First-principles data

| Crystal | Space group | Case | experiment | Theory | Remark | Result |
|---|---|---|---|---|---|---|
| GeTe2 | P63mc | - | - | r2SCAN+rVV10 | - | density of states within about 0.2 eV of the Fermi energy 0.529 states/eV per atom |
| Pd4NiAgSn2 | P4/nmm | on the lattice of Pd4AgAuSn2 | - | r2SCAN | - | reflectivity R(λ = 589 nm) 55.27 %; real refractive index (589 nm) 1.605; extinction coefficient k at 589 nm 2.751; real refractive index (193 nm) 1.621; extinction coefficient k at 193 nm 1.866 |
| Co7Ni2 | P-31m, #162 | - | - | HISS | - | net magnetic moment μ 1.63 μB/atom |
| TiW2Mo4Al | R3m, #160 | uniaxially strained by +2% along [0001] | - | EAM (force field) | - | volume per atom 16.4 Å3/atom |
| BaCu2O3 | Cmmm, #65 | - | - | PBEsol | - | lattice parameter along the a axis 3.961 Å; b lattice parameter 11.53 Å; lattice parameter c 3.848 Å; crystallographic density D_x 5.904 g/cm^3; avg. NN distance r_NN 2.023 Å |
| CaAlSbS | R3m, #160 | - | - | r2SCAN | - | ΔE_f -1.15 eV per atom |
| Ru3PtAl4 | R-3m, #166 | (0001) plane strained biaxially by +0.75% | - | r2SCAN | doubtful: the average over energy may be far from the value at the Fermi level itself, and can even change the other way | density of states within about 0.2 eV of the Fermi energy 0.309 states/eV per atom |
| LaIr2GeSi | I4mm, #107 | - | - | PET-OMat-S (machine-learned potential) | - | C44 88.37 GPa; ν_H 0.237; isotropic aggregate V_P 4.678 km/s; polycrystalline shear wave velocity 2.745 km/s; Debye temperature derived from elastic moduli 343.4 K |
| Gd2Ni8SiGe | Immm, #71 | - | - | r2SCAN | - | ΔE_f -0.51 eV per atom |
| Ca2CoI6 | P-31m | at 1 GPa | - | r2SCAN+rVV10 | - | largest atomic spin magnetic moment 2.533 μ_B |
| Be4Mg2SeTe5 | Cm, #8 | - | - | PET-OMAD-S (machine-learned potential) | - | VRH shear modulus G 23.32 GPa; VRH Young's modulus 60.55 GPa; ν_H 0.298; isotropic aggregate V_P 4.234 km/s; polycrystalline shear wave velocity 2.270 km/s; Debye temperature derived from elastic moduli 259.8 K |
| NaInAsH | P63mc | - | - | r2SCAN | - | CBM effective mass 0.10 m_0 |
| C10H15N3S8 | P1, #1 | - | - | r2SCAN+D3(BJ) | - | ΔE_f -0.05 eV per atom |
| NiAu2 | Cmcm, #63 | - | - | LDA | doubtful | density of states within about 0.4 eV of the Fermi energy 1.148 states/eV per atom |
| WNi8 | I4/mmm, #139 | - | - | PBEsol | - | bulk modulus K 249 GPa |
| Hf2VGe2 | P4/mbm, #127 | - | - | HSE06 | - | density of states within about 0.2 eV of the Fermi energy 0.350 states/eV per atom |
| CoPdAu2In | P3m1 | +1% uniaxial strain along [0001] | - | HISS | - | volume per atom 18.5 Å3/atom |
| Cd2Zn2Se3Te | P3m1, #156 | - | - | r2SCAN | - | VRH shear modulus G 19.04 GPa; VRH Young's modulus 50.94 GPa; C11 75.40 GPa; C12 39.23 GPa; C13 35.10 GPa |
| Co2Si3 | P-3m1 | - | - | PET-OMat-S (machine-learned potential) | - | ΔE_f -0.46 eV per atom |
| Hf4ZrTiN4O6 | Cm | at 4 GPa | - | M06-2X | - | photon energy at which the absorption coefficient reaches 10 μm⁻¹ 6.794 eV; reflectivity R(λ = 589 nm) 11.52 %; real refractive index (589 nm) 2.027; extinction coefficient k at 589 nm 0.000; real refractive index (193 nm) 2.495; extinction coefficient k at 193 nm 0.000 |
| TaMoCN | P3m1, #156 | - | - | HSE06 | - | density of states within about 0.2 eV of the Fermi energy 0.202 states/eV per atom |
| CsAuSe2 | P4/mbm, #127 | at 1.5 gigapascals | - | r2SCAN | - | CBM effective mass 0.53 m_0 |
| Kr (krypton) | Fm-3m, #225 | at 6 gigapascals | Kr (solid, Fm-3m) at ambient pressure: band gap = 11.7 eV (from Wannier series limit, n=2 and 3 lines, optical exciton series) | LDA | - | theoretical lowest direct band-gap energy E_dir 7.346 eV |
| CH3N3O2Se | P-1 | - | - | SG4 | doubtful | harmonic mean of the directional hole effective masses 4.036 m_0 |